Computed values

Within WC, LiMnC2O6 (space group R-3, no. 148) is found to have a net moment of 0.40 μB per atom.
Within rVV10, MoVPt2Se8 (space group P2/m, no. 10) is found to have a net moment of 0.13 μB per atom.
Within HSE12s, Ni3In (space group P6_3/mmc, no. 194) (at 4 GPa) is found to have a net moment of 0.56 μB per atom.
Within OFR2, Ce2Se2BrCl (space group P-4m2, no. 115) (+2% uniaxial strain along [001], other dimensions held) is found to have a net moment of 0.33 μB per atom.
Within DFT-r2SCAN, Fe3Rh2PdNi6 (space group Pmm2) is found to have a net moment of 1.30 μB per atom.
MnNiCl6 (space group P-31m) was studied in r2SCAN+rVV10, where its net moment equals 0.62 μB per atom.
MnTe (space group P42/mnm) was studied in DFT-HSE06 (remark: not the ground state), where its net moment equals 2.50 μB per atom.
Within DFT-HSE06, NiZn (space group Pm-3m, no. 221) (on the lattice of NiNb) is found to have a net moment of 0.24 μB per atom.
Within DFT-PBEsol, Tl2RhF6 (space group Fm-3m, no. 225) (-3% uniaxial strain along [110]) is found to have a net moment of 0.11 μB per atom.
Within DFT-PBEsol, V5Ge3 (space group P6_3/mcm, no. 193) (+2% uniaxial strain along [1-100], other dimensions held) is found to have a net moment of 0.12 μB per atom.
TiHf2VO8 (space group C222) (+2% biaxial strain in the (100) plane) was studied in WC, where its net moment equals 0.08 μB per atom.
CrPt2Cd (space group P4/mmm, no. 123) (+2.4% uniaxial strain along [110]) was studied in DFT-r2SCAN, where its net moment equals 0.00 μB per atom.
Within DFT-HSE06, La4Ni3PtO10 (space group P-1, no. 2) is found to have a net moment of 0.22 μB per atom.
Co2Pt7 (space group P-31m) was studied in DFT (LDA), where its net moment equals 0.64 μB per atom.
Zr2VTe4 (space group P-1) was studied in DFT-PBEsol, where its net moment equals 0.00 μB per atom.
Fe3Co6Ni2Pd4 (space group Cm, no. 8) (Cm order with 33% unlike pairs) was studied in DFT-PBEsol, where its net moment equals 1.38 μB per atom.
FeCo4AgGa2 (space group P4/mmm) was studied in SCAN+rVV10, where its net moment equals 0.94 μB per atom.
Within MN15-L, Ti4VSn3 (space group I4/mmm, no. 139) is found to have a net moment of 0.01 μB per atom.
TiFe5 (space group F-43m) was studied in HSEsol (remark: doubtful), where its net moment equals 2.03 μB per atom.
Within DFT-PBEsol, Y2ScTiO6 (space group R-3, no. 148) is found to have a net moment of 0.10 μB per atom.
WFeRu6 (space group P4/mmm, no. 123) was studied in DFT-r2SCAN (remark: not the ground state), where its net moment equals 0.00 μB per atom.
U2RhIn8 (space group P4/mmm) was studied in DFT-PBEsol (remark: not the ground state), where its net moment equals 0.44 μB per atom.
Within r2SCAN+rVV10, Co5Pt4Ni (space group Pmmm, no. 47) is found to have a net moment of 1.24 μB per atom.
Within DFT-r2SCAN, Mn2InN (space group P6_3/mmc, no. 194) (remark: not the ground state) is found to have a net moment of 1.17 μB per atom.